| crystal | space group | method | remark | formation energy [eV per atom] |
|---|---|---|---|---|
| Nb3TiO8 (niobium titanium oxide) | No. 12 | SevenNet-l3i5 (machine-learned potential) | - | -2.55 |
| ThFe2H2 (thorium iron hydride) | No. 191 | PET-OMat-S (machine-learned potential) | - | -0.13 |
| BaCa4Si3 | P4/mmm | GGA-PBE | - | -0.39 |
| Zr3NbN4 | Pm-3m | GGA-PBE | doubtful: it includes the strain energy of another functional's geometry | -1.59 |
| CdHgSe2 | P-4m2 | RPBE | - | -0.33 |
| AIS | No. 166 | SevenNet-l3i5 (machine-learned potential) | - | -0.35 |
| H2TaNbO6 | No. 148 | DFT-LDA | doubtful: it includes the strain energy of another functional's geometry | -2.31 |
| SnSi5C2Ge4 | No. 8 | PET-MAD-S 1.6 (machine-learned potential) | - | 0.22 |
| Mg2CdZnSe4 (magnesium cadmium zinc selenide) | No. 8 | GGA-PBEsol | doubtful: it includes the strain energy of another functional's geometry | -0.89 |
| Co3PdSi8 (cobalt palladium silicide) | No. 12 | GGA-PBEsol | - | -0.52 |
| BeZrCTe | R3m | rev-vdW-DF2 | - | 0.25 |
| TaNbTiN3 (tantalum niobium titanium nitride) | No. 190 | DFT-LDA | doubtful: it includes the strain energy of another functional's geometry | -1.71 |